Co<sub>5</sub>B<sub>2</sub>P in Fmmm, point defect Pd<sub>Co</sub> (4-fold site), substitution level 1/20 | r2SCAN | density of states within about 0.4 eV of the Fermi level 0.558 states/eV per atom | spin polarisation near the Fermi level -37.62 % | net spin moment of the cell 21.16 μB | largest spin moment on one atom 1.337 μB
Nb<sub>12</sub>Ga<sub>6</sub>B<sub>5</sub>C in P-31m | PBEsol | density of states within about 0.4 eV of the Fermi level 0.316 states/eV per atom
sodium nitride (Na<sub>3</sub>N) in Pm-3m, point defect C<sub>N</sub>, substitution level 1/8 | revTPSS | density of states within about 0.4 eV of the Fermi level 0.620 states/eV per atom
TiWRu<sub>3</sub>Co<sub>3</sub> intermetallic in P-4m2, point defect V<sub>Co</sub>[0] (next to 2 Co, 6 Ru, 2 Ti and 2 W), cell size N<sub>atoms</sub> = 32 | PBEsol | density of states within about 0.4 eV of the Fermi level 1.104 states/eV per atom
Y<sub>2</sub>RuNiGa<sub>4</sub> intermetallic in Amm2, point defect La<sub>Y</sub> (next to 10 Ga and 3 Ni), substitution level 1/8 | HSE06 | density of states within about 0.4 eV of the Fermi level 0.468 states/eV per atom
AgAl<sub>5</sub> intermetallic in P3m1, point defect In<sub>Al</sub> (site 6 of 10), substitution level 1/40 | HISS | density of states within about 0.4 eV of the Fermi level 0.311 states/eV per atom
Cr3Pt2Au3 in Cmmm | HSE06 (remark: not the ground state) | density of states within about 0.4 eV of the Fermi level 0.388 states/eV per atom | spin polarisation near the Fermi level 49.94 % | largest spin moment on one atom 3.972 μB | energy of mixing from Cr3Pt5 and Cr3Au5 in the Cmmm structure 23.24 meV/atom
TaNb<sub>2</sub>CN<sub>2</sub> in P-6m2, point defect O<sub>N</sub> (next to 3 Nb and 3 Ta), substitution level 1/16 | r2SCAN | density of states within about 0.4 eV of the Fermi level 0.289 states/eV per atom
vanadium tungsten silicide (V<sub>6</sub>WSi) in Pm-3, point defect Mo<sub>V</sub>, substitution level 1/24 | r2SCAN | density of states within about 0.4 eV of the Fermi level 0.843 states/eV per atom
A15 Cr<sub>3</sub>Ge, point defect Mn<sub>Ge</sub>, substitution level 1/8 | LDA | density of states within about 0.4 eV of the Fermi level 0.832 states/eV per atom | spin polarisation near the Fermi level 0.52 % | largest spin moment on one atom 0.408 μB
Zr<sub>5</sub>AgIn<sub>3</sub> intermetallic in P6<sub>3</sub>/mcm, point defect In<sub>Ag</sub>[0], cell size N<sub>atoms</sub> = 36 | r2SCAN | density of states within about 0.4 eV of the Fermi level 0.840 states/eV per atom
hafnium indium antimonide (Hf<sub>6</sub>In<sub>5</sub>Sb) in Cmmm | TASK | density of states within about 0.4 eV of the Fermi level 0.463 states/eV per atom